Compound; Symmetry; Case; Theory; Remark; Result
4H-carborundum; -; C–vacancy complex (C_{Si}–V_{Si}), lowest-energy configuration for each charge state; r2SCAN; "the spin is unsure; not checked against measurements"; "relaxation volume (charge -1, Fermi level at the valence band top) -6.8 Å³; relaxation volume (charge -1, Fermi level at the conduction band bottom) -7.1 Å³; slope of the formation energy with tensile biaxial strain in the (001) plane (charge -1, Fermi level at the valence band top) 214 meV/%; slope of the formation energy with tensile strain under uniaxial stress along [100] (charge -1, Fermi level at the valence band top, minimum over orientations) 83 meV/%; slope of the formation energy with tensile strain under uniaxial stress along [100] (charge -1, Fermi level at the valence band top, maximum over orientations) 91 meV/%"
N₂H₄ adsorbed on Mo(321) already carrying 3.0 (CH₃)₃CN adsorbates per square nanometre; -; supercell area of 1.67 nm²; r2SCAN+rVV10//rev-vdW-DF2; "the same calculation in rev-vdW-DF2 missed its lab check on clean surfaces; the layer has a lower arrangement that the search missed; the search may have missed a lower arrangement of the layer; the clean surface's cell may differ in width"; change in adsorption energy from the clean surface (positive if weaker) 0.26 eV
(001) face of bare monoclinic ZrO₂; -; ordered monolayer of the thiol C18H38S (R-SH → RS* + H*, R = octadecyl, H* on a surface anion), packing density 2.48 molecules/nm², 2 per supercell; r2SCAN+rVV10 on rev-vdW-DF2 geometries; "this kind of calculation missed its lab check; such changes were mostly too negative; the surface may rebuild to a lower form; includes a rearrangement of the surface"; change in work function on coating (the step in the vacuum level, with no band bending) -0.55 eV
amorphous phase of In-Ga-Zn-O with 2:1:3 cation stoichiometry; -; "O atom (bonded to 2 In and 2 Zn; 3.90 Å from the defect) at interstitial H (charge -1; as a hydroxyl; nearest metals Zn at 2.5 Å, Ga at 2.7 Å, Zn at 2.7 Å, In at 2.9 Å and In at 2.9 Å)"; r2SCAN; "such values missed their lab check; a learned potential made the glass; it may ionize in a larger cell; metals trap two of the electrons, and in HSE06 such forms are almost never as stable as charge +1; includes a lasting rearrangement of the glass"; "quadrupole coupling C_Q of ¹⁷O -1.84 MHz; field-gradient asymmetry η 0.70"
aqueous oxidation of the Si-Ge bond of Si(OH)2-Ge on an edge of a ten-atom cage cut from silicon and capped with H, as on a (100) face, with Si elsewhere (a cluster model of SiGe) by HO2⁻; -; stepwise oxidative pathway, 1 M etchant, 3 added explicit waters; PBE0-D3(BJ)/SMD//B3LYP-D4; "this method missed its lab check; the change with temperature is unreliable; ωB97M-V's barriers for Ge and SiGe are far above those from measured etch rates"; log10 of the Eyring rate per bond in s⁻¹ (80 °C, 1 mol/L of etchant) 5.4
bare, unpassivated (100) TiN; -; "C atom (in C9H21O3Ti; bonded to H, O and 2 C; one of 3 alike) of the adsorbed product of the step Ti(OiPr)4 → Ti(OiPr)3* + OiPr*, at a coverage of 0.86/nm²"; PBEsol ΔSCF on r2SCAN+rVV10 geometries; "not checked against measurements; not fully relaxed in its magnetic state; the product may have lower forms; the hole is probably overscreened in this small cell"; core-level C 1s binding-energy shift (relative to C bonded to H, O and 2 C in gaseous Ti(OiPr)4, after adding the adsorbate-free surface's work function) -1.22 eV
amorphous phase of In-Ga-Zn-O with 3:2:1 cation stoichiometry; -; "O atom (neighbours Ga at 1.91 Å (which has 5 O), Zn at 1.97 Å (4 O), Ga at 1.98 Å (4 O), In at 2.23 Å (6 O); 2.34 Å from the defect) at an O vacancy (charge 0; the missing O was bonded to 1 In, 2 Ga and 1 Zn; nearest metals In at 1.6 Å, Ga at 1.6 Å, Ga at 2.7 Å, Zn at 3.1 Å and Ga at 3.2 Å), 1 eV smearing, energy calibration from the experimental ZnO peak position"; LAK with a full core hole on r2SCAN geometries; "not checked against measurements; a learned potential made the glass; the structure isn't a minimum in HSE06"; "peak cross-section of the O K-edge absorption (1st of 3 peaks) 1.20 Mb; peak cross-section of the O K-edge absorption (2nd of 3 peaks) 0.73 Mb; peak cross-section of the O K-edge absorption (3rd of 3 peaks) 0.80 Mb"
monoclinic HfO2; P21/c; Mg on Hf's site next to W on Hf's site, in its lowest form at each charge; r2SCAN; "the supercell may bias an open shell's anisotropy; not checked against measurements"; "lowest principal value of the elastic dipole (positive if it expands the crystal) (charge -1, Fermi level at the valence band top) -9.6 eV; middle principal value of the elastic dipole (positive if it expands the crystal) (charge -1, Fermi level at the valence band top) -4.6 eV; highest principal value of the elastic dipole (positive if it expands the crystal) (charge -1, Fermi level at the valence band top) -2.5 eV"